First-principles data

We ran HSEsol on Mn3Ir2PdNi6 (Pmm2) and found that its total magnetic moment per atom is 1.31 μ_B/atom.
When rhombohedral ordered CdS0.5Te0.5 (No. 160) (12% unlike-species pairs, R3m ordering) is calculated with HSE06, the volume is 30.2 Å^3/atom.
We ran PBEsol on tetragonal Ca2 In1 Ir4 Si3 (No. 115) and found that its formation energy is -0.73 eV atom⁻¹.
When orthorhombic Mg3 Sc1 Te4 (No. 65) is calculated with r²SCAN, the volume is 26.4 Å^3/atom.
When orthorhombic Fe1 N5 Nb3 Zr1 (No. 44) is calculated with PBEsol, the formation energy is -1.12 eV atom⁻¹.
When tetragonal La2 Ni4 Tl3 Zn1 (No. 115) is calculated with LDA, the D(E) averaged from about 0.2 eV below to about 0.2 eV above E_F is 0.864 states/eV per atom.
When rhombohedral ordered Cd0.25Zn0.75O (No. 166) is calculated with r²SCAN, the volume is 10.6 Å^3/atom.
When monoclinic Bi1 Pt16 Sb1 (No. 12) is calculated with PBEsol, the volume is 15.8 Å^3/atom.
We ran r²SCAN+SOC on CdAl2O4 (Imma) (+1.5% biaxial strain in the (001) plane) and found that its directionally averaged hole effective mass (harmonic mean) is 1.112 m₀, its E_strain is 3.949 meV atom⁻¹ and its direction-averaged in-plane stress σ_ip (positive for tension) is 3.896 GPa.
When rhombohedral Mn2 S3 (No. 167) ((0001) plane strained biaxially by -1.5%) is calculated with MACE-MPA-0 (machine-learned potential), the volume is 15.8 Å^3/atom.
We ran MACE-MPA-0 (machine-learned potential) on orthorhombic Cd5 P1 Ru6 (No. 71) and found that its volume is 16.6 Å^3/atom.
We ran HSE06 on orthorhombic Ag1 La1 O3 (No. 40) and found that its calculated E_gap is 2.75 eV.